trigonal CaMg₂Sb₂(0001) on a trigonal SrMg₂Bi₂(0001) substrate, coincidence cell 2 was studied in r²SCAN+rVV10 with HSE06 band edges, where its valence band discontinuity ΔEv (positive if higher in CaMg₂Sb₂) equals -0.682 eV and its conduction band discontinuity ΔEc (positive if higher in CaMg₂Sb₂) equals -0.0720 eV.
cubic silver bromide (110) on a hafnium oxide (110) (Pca2₁) substrate was studied in r²SCAN+rVV10 with HSE06 band edges, where its valence band discontinuity ΔEv (positive if higher in AgBr) equals 1.63 eV and its conduction band discontinuity ΔEc (positive if higher in AgBr) equals -2.46 eV.
trigonal lanthanum oxide (0001) on a cubic zinc sulfide (111)A substrate was studied in r²SCAN+rVV10 with HSE06 band edges, where its valence band discontinuity ΔEv (positive if higher in La₂O₃) equals -1.32 eV and its conduction band discontinuity ΔEc (positive if higher in La₂O₃) equals 0.552 eV.
hexagonal aluminum nitride (101̄0) on a tetragonal lead fluorobromide (001) substrate was studied in r²SCAN+rVV10 with HSE06 band edges, where its valence band discontinuity ΔEv (positive if higher in AlN) equals 0.530 eV and its conduction band discontinuity ΔEc (positive if higher in AlN) equals 2.91 eV.
Within r²SCAN+rVV10 with HSE06 band edges, I41/a SrAu2O4(110) on P63/mmc BN(0001) is found to have a valence band discontinuity ΔEv (positive if higher in SrAu₂O₄) of 0.0954 eV and a conduction band discontinuity ΔEc (positive if higher in SrAu₂O₄) of -2.29 eV.
Within r²SCAN+rVV10 with HSE06 band edges, tetragonal nickel fluoride (100) on an orthorhombic aluminum tantalate (010) substrate is found to have a valence band discontinuity ΔEv (positive if higher in NiF₂) of -0.923 eV and a conduction band discontinuity ΔEc (positive if higher in NiF₂) of 0.0827 eV.
tetragonal barium titanate (110) on a cubic gallium nitride (110) substrate was studied in r²SCAN+rVV10 with HSE06 band edges, where its valence band discontinuity ΔEv (positive if higher in BaTiO₃) equals -1.75 eV and its conduction band discontinuity ΔEc (positive if higher in BaTiO₃) equals -1.46 eV.
Within r²SCAN+rVV10 with HSE06 band edges, tetragonal zirconia(101) on a trigonal CaZn₂As₂(0001) substrate is found to have a valence band discontinuity ΔEv (positive if higher in ZrO₂) of -4.24 eV and a conduction band discontinuity ΔEc (positive if higher in ZrO₂) of 0.244 eV.
cubic aluminum phosphide (100) on a tetragonal lanthanum copper oxyselenide (102) substrate was studied in r²SCAN+rVV10 with HSE06 band edges, where its valence band discontinuity ΔEv (positive if higher in AlP) equals -0.382 eV and its conduction band discontinuity ΔEc (positive if higher in AlP) equals -0.741 eV.
cubic magnesium aluminate (110) on an orthorhombic bismuth sulfide (100) substrate was studied in r²SCAN+rVV10 with HSE06 band edges, where its valence band discontinuity ΔEv (positive if higher in MgAl₂O₄) equals -1.33 eV and its conduction band discontinuity ΔEc (positive if higher in MgAl₂O₄) equals 4.31 eV.
Within r²SCAN+rVV10 with HSE06 band edges, Fm-3m ZrO2(111) on I41/a HfGeO4(112) is found to have a valence band discontinuity ΔEv (positive if higher in ZrO₂) of 0.292 eV and a conduction band discontinuity ΔEc (positive if higher in ZrO₂) of -0.956 eV.
Within r²SCAN+rVV10 with HSE06 band edges, orthorhombic potassium niobate (100) on a cubic gallium arsenide (100) substrate, coincidence cell 2 is found to have a valence band discontinuity ΔEv (positive if higher in KNbO₃) of -3.44 eV and a conduction band discontinuity ΔEc (positive if higher in KNbO₃) of -1.45 eV.
Within r²SCAN+rVV10 with HSE06 band edges, cubic beryllium selenide (111)A on a cubic germanium(111) substrate, coincidence cell 4 is found to have a valence band discontinuity ΔEv (positive if higher in BeSe) of -1.47 eV and a conduction band discontinuity ΔEc (positive if higher in BeSe) of 1.20 eV.
Within r²SCAN+rVV10 with HSE06 band edges, cubic HfPdSn(110) on a cubic zinc telluride (110) substrate is found to have a valence band discontinuity ΔEv (positive if higher in HfPdSn) of 1.19 eV and a conduction band discontinuity ΔEc (positive if higher in HfPdSn) of -0.266 eV.
Within r²SCAN+rVV10 with HSE06 band edges, hexagonal molybdenum disulfide (0001) on a tetragonal Sr₃Ti₂O₇(001) substrate, coincidence cell 2 is found to have a valence band discontinuity ΔEv (positive if higher in MoS₂) of -0.223 eV and a conduction band discontinuity ΔEc (positive if higher in MoS₂) of -2.23 eV.
Within r²SCAN+rVV10 with HSE06 band edges, Cc Cu2SiS3(010) on Fm-3m LiI(110), fit 2 is found to have a valence band discontinuity ΔEv (positive if higher in Cu₂SiS₃) of 0.866 eV and a conduction band discontinuity ΔEc (positive if higher in Cu₂SiS₃) of -1.59 eV.
cubic Sr₃BiN(110) on a cubic silicon(110) substrate was studied in r²SCAN+rVV10 with HSE06 band edges, where its valence band discontinuity ΔEv (positive if higher in Sr₃BiN) equals 0.396 eV and its conduction band discontinuity ΔEc (positive if higher in Sr₃BiN) equals 0.00473 eV.
cubic hafnium oxide (111) on a cubic lead selenide (100) substrate was studied in r²SCAN+rVV10 with HSE06 band edges, where its valence band discontinuity ΔEv (positive if higher in HfO₂) equals -2.88 eV and its conduction band discontinuity ΔEc (positive if higher in HfO₂) equals 2.24 eV.
Within r²SCAN+rVV10 with HSE06 band edges, monoclinic Zn₃Mo₂O₉(001) on a tetragonal dysprosium oxytelluride (102) substrate (remark: 4f levels left out) is found to have a valence band discontinuity ΔEv (positive if higher in Zn₃Mo₂O₉) of -3.00 eV and a conduction band discontinuity ΔEc (positive if higher in Zn₃Mo₂O₉) of -0.266 eV.
tetragonal cobalt(II) fluoride (100) on an orthorhombic lanthanum gallate (100) substrate was studied in r²SCAN+rVV10 with HSE06 band edges, where its valence band discontinuity ΔEv (positive if higher in CoF₂) equals 0.719 eV and its conduction band discontinuity ΔEc (positive if higher in CoF₂) equals 0.182 eV.
Within r²SCAN+rVV10 with HSE06 band edges, P-1 In4Sn3O12(001) on I-42d CuBSe2(101) is found to have a valence band discontinuity ΔEv (positive if higher in In₄Sn₃O₁₂) of -2.68 eV and a conduction band discontinuity ΔEc (positive if higher in In₄Sn₃O₁₂) of -2.25 eV.
Within r²SCAN+rVV10 with HSE06 band edges, R-3 MnTiO3(0001) on P-3m1 BaMg2Bi2(0001) is found to have a valence band discontinuity ΔEv (positive if higher in MnTiO₃) of -3.03 eV and a conduction band discontinuity ΔEc (positive if higher in MnTiO₃) of -0.246 eV.
cubic rubidium iodide (100) on a cubic gallium arsenide (100) substrate, coincidence cell 2 was studied in r²SCAN+rVV10 with HSE06 band edges, where its valence band discontinuity ΔEv (positive if higher in RbI) equals -1.91 eV and its conduction band discontinuity ΔEc (positive if higher in RbI) equals 1.39 eV.
Within r²SCAN+rVV10 with HSE06 band edges, rhombohedral molybdenum disulfide (0001) on a trigonal SrZn₂P₂(0001) substrate is found to have a valence band discontinuity ΔEv (positive if higher in MoS₂) of -0.671 eV and a conduction band discontinuity ΔEc (positive if higher in MoS₂) of -0.705 eV.
Within r²SCAN+rVV10 with HSE06 band edges, tetragonal InGaP₂(112) [zincblende (110)] on a cubic copper niobium sulfide (110) substrate is found to have a valence band discontinuity ΔEv (positive if higher in InGaP₂) of 0.479 eV and a conduction band discontinuity ΔEc (positive if higher in InGaP₂) of -0.319 eV.
tetragonal barium tritelluride (100) on a titanium dioxide (101) (P4₂/mnm) substrate was studied in r²SCAN+rVV10 with HSE06 band edges, where its valence band discontinuity ΔEv (positive if higher in BaTe₃) equals 2.28 eV and its conduction band discontinuity ΔEc (positive if higher in BaTe₃) equals 0.284 eV.
rhombohedral aluminum fluoride (011̄2) on a monoclinic nickel tungstate (010) substrate was studied in r²SCAN+rVV10 with HSE06 band edges, where its valence band discontinuity ΔEv (positive if higher in AlF₃) equals -5.84 eV and its conduction band discontinuity ΔEc (positive if higher in AlF₃) equals 1.02 eV.
tetragonal silver zinc tin sulfide (001) on a tetragonal CZTS(001) substrate, coincidence cell 2 was studied in r²SCAN+rVV10 with HSE06 band edges, where its valence band discontinuity ΔEv (positive if higher in Ag₂ZnSnS₄) equals -0.731 eV and its conduction band discontinuity ΔEc (positive if higher in Ag₂ZnSnS₄) equals -0.736 eV.
Within r²SCAN+rVV10 with HSE06 band edges, rhombohedral calcium stannate (101̄4) on an orthorhombic barium titanate (010) substrate is found to have a valence band discontinuity ΔEv (positive if higher in CaSnO₃) of -0.717 eV and a conduction band discontinuity ΔEc (positive if higher in CaSnO₃) of 0.571 eV.
Within r²SCAN+rVV10 with HSE06 band edges, orthorhombic iron diphosphide (010) on an orthorhombic RuAl₂(101) substrate is found to have a valence band discontinuity ΔEv (positive if higher in FeP₂) of -1.44 eV and a conduction band discontinuity ΔEc (positive if higher in FeP₂) of -0.417 eV.
Within r²SCAN+rVV10 with HSE06 band edges, cubic lead selenide (111) on a tetragonal bismuth oxyselenide (103) substrate is found to have a valence band discontinuity ΔEv (positive if higher in PbSe) of 1.64 eV and a conduction band discontinuity ΔEc (positive if higher in PbSe) of 1.01 eV.
Within r²SCAN+rVV10 with HSE06 band edges, Fm-3m K2SnCl6(110) on F-43m InP(110) is found to have a valence band discontinuity ΔEv (positive if higher in K₂SnCl₆) of -2.55 eV and a conduction band discontinuity ΔEc (positive if higher in K₂SnCl₆) of -0.239 eV.